Simulation summary

compound	symmetry	functional	energy of mixing from K2Ag2TiS4 and K2Li2TiS4 in the P1 structure [meV/atom]
TiAgLiK₂S₄	P1, no. 1	LDA	2.403